Q: What does r2SCAN give for Pt3Au2 (#164)?
A: The lattice parameter along the a axis is 2.796 Å and the lattice constant c is 11.92 Å.

Q: What does HISS give for Zn2GaMg (#2)?
A: The theoretical Eg is 0.00 eV.